## cubic Mo (space group Im-3m), cleavage fracture on a (100) plane decorated with Ti_Mo substitutional defects, 2.52 Ti atoms/nm² (1 per 4 primitive surface cells), charge-neutral supercell, cleaved between atomic layers 1.58 Å apart
r2SCAN+rVV10 on r2SCAN geometries results
remark: not checked against measurements; r2SCAN probably overstates the clean faces' magnetism
ideal work of separation to form two relaxed surfaces: 7.44 J/m2